First-principles data

| Crystal | System | Method | Remark | Change in the cation's energy on relaxing from the neutral's geometry [eV] |
|---|---|---|---|---|
| gaseous Ru(acac)2(cod) | name: bis(acetylacetonato)(1,5-cyclooctadiene)ruthenium | ωB97M-V//ωB97X-D3(BJ) | - | -0.44 |
| gaseous VCl3(NHtBu) | name: (tert-butylamido)trichlorovanadium | ωB97M-V//ωB97X-D3(BJ) | the ion is at best metastable | -0.29 |
| gaseous BCpMe2 | name: (cyclopentadienyl)dimethylborane | ωB97M-V//ωB97X-D3(BJ) | - | -0.32 |
| gaseous Ni(OH)(dmamp) | name: (1-dimethylamino-2-methyl-2-propoxo)(hydroxo)nickel | ωB97M-V//ωB97X-D3(BJ) | spin-contaminated | -0.57 |